DFT results

amorphous InGaZnO4 (cooled at 3 K/ps), O atom (bonded to 2 Ga and 1 Zn at 1.83 to 1.99 Å), defect-free, quenched sample 3 / LAK on r2SCAN geometries (remark: such values missed their lab check; a learned potential made the glass) / C_Q(¹⁷O) 3.54 MHz